First-principles data

formula	space group	system	method	remark	result	experimental value
rock-salt LiCl	-	(110) surface plane, slab thickness = 9.0 Å	MS2	-	electron affinity 1.31 eV	-
AlGaCoRu	P4mm	-	SevenNet-0 (machine-learned potential)	without LO-TO splitting	highest zone-center phonon frequency 297 cm⁻¹	-
AlGa3As4	Cm	(010) surface plane, slab thickness = 10.2 Å	PBE+D3(BJ)	doubtful: it includes the strain energy of another functional's geometry	surface energy 0.88 J/m²	-
hexagonal diamond Si	-	-	DFT (PBEsol)	-	lattice constant a 3.830 Å; lattice constant c 6.332 Å	a = 3.8, c = 6.28 Å (δ, hP4, metastable, decompressed from β-Si)
ZnMgCd2Se4	Pm	-	DFT (PBEsol)	-	longitudinal speed of sound in a polycrystal 3.899 km/s; transverse speed of sound in a polycrystal 1.842 km/s; elastic Debye temperature 207.9 K	-
AlGaIn2As4	Cm	(010) surface plane, slab thickness = 8.4 Å	DFT (PBE)	-	ionization potential 5.04 eV	-
rock-salt ScSb	-	(001) surface plane, slab thickness = 11.8 Å	DFT (PBE)	-	work function 4.28 eV	-
ZrHfCN	R3m	neutral C on the N site, 28-atom supercell	DFT (PBE)	-	density of states within about 0.4 eV of the Fermi level 0.235 states/eV per atom	-
CdZn2S3	I-4m2	-	DFT (PBE)	-	formation energy -0.76 eV per atom	-
Mo3W2	C2/m	(100) surface plane, slab thickness = 12.8 Å	DFT (PBEsol)	-	work function 4.21 eV	-
ZrHfO4	Cmmm	(100) surface plane, slab thickness = 10.2 Å	AM05	-	calculated band gap 2.49 eV	-
HgCdMg2Te4	Pm	neutral vacancy on the Mg sublattice (site 1 of 2), 32-atom supercell, elemental reference states	DFT (PBEsol)	doubtful	formation energy 3.49 eV	-
WMoSe6	P4cc	-	GFN1-xTB (tight binding)	-	hole mass (harmonic mean over directions) 0.813 m_e; highest zone-centre vibration of the computed cell 397.9 cm⁻¹	-
InAlAsBi	Pm	neutral Bi-on-In antisite (site 1 of 2), 32-atom cell, from the pure elements	DFT (PBE)	-	formation energy 0.78 eV	-
NiMnF4	Cmmm	Ni-site Ga, sublattice concentration 1/4	DFT (PBEsol)	-	net spin moment of the cell 15 μB; largest spin moment on one atom 4.106 μB	-
CrBr3	-	ultrathin sheet	DFT (PBEsol)	-	electron affinity 4.55 eV	-